First-principles data

Within PBEsol, TaAsS (Immm, No. 71) is found to have a heat of formation of -0.7 eV per atom.